{"formula": "substrate-free Hf0.5Zr0.5O2 film 12 cation layers thick, cut parallel to the (-101) plane of the monoclinic P21/c crystal", "case": "plane-by-plane Hf/Zr ordering, uncovered surfaces", "xc": "r2SCAN+rVV10", "remark": "not checked against measurements", "effective coordination number in cation layer 1 (counted from the surface, mean of both faces)": 4.9, "effective coordination number in cation layer 2 (counted from the surface, mean of both faces)": 6.8, "effective coordination number in cation layer 3 (counted from the surface, mean of both faces)": 6.7, "effective coordination number in cation layer 4 (counted from the surface, mean of both faces)": 6.8, "effective coordination number in cation layer 5 (counted from the surface, mean of both faces)": 6.8, "effective coordination number in cation layer 6 (counted from the surface, mean of both faces)": 6.8}
{"formula": "a free-standing (111) film of 3 cation layers cut from monoclinic (P21/c) HfO2", "case": "bare", "xc": "r2SCAN+rVV10", "remark": "not checked against measurements", "effective coordination number in cation layer 1 (counted from the surface, mean of both faces)": 5.5, "effective coordination number in cation layer 2 (counted from the surface, mean of both faces)": 6.7}